Within GGA-PBEsol, Hf₂MoNbN₄ (space group I-4m2) is found to have a formation energy of -1.3 eV per atom. Within PET-MAD-S 1.6+D3(BJ) (machine-learned potential), half-Heusler LiZnAs is found to have a formation energy of -0.7 eV per atom. TaW2 (space group I4/mmm) was studied in r²SCAN+rVV10, where its formation energy equals -0.1 eV per atom. NaInSe₂ (space group I4/mcm) was studied in GGA-PBEsol, where its formation energy equals -0.8 eV per atom. TiWAl6 (space group Cmmm) was studied in GGA-PBEsol, where its formation energy equals -0.3 eV per atom.